Computed values

Sn₂Al₄FeSc₂ in I4/mmm was studied in DFT-PBEsol (remark: without LO-TO splitting), where its highest zone-center phonon equals 405 cm⁻¹.
Within DFT-PBEsol, YScCO in P63mc (on the lattice of YAlCO) is found to have a median energy of the optical transitions of 3.882 eV.
Within PET-OMat-S (machine-learned potential), Zn₄Ag₅W in P4/mmm is found to have a volume of 16.2 Å³ per atom.
Within DFT-PBEsol, NbTaCr₂C₄ in Imma (Imma atomic arrangement with 62% mixed pairs) (remark: not the ground state) is found to have a bulk modulus of 272 GPa.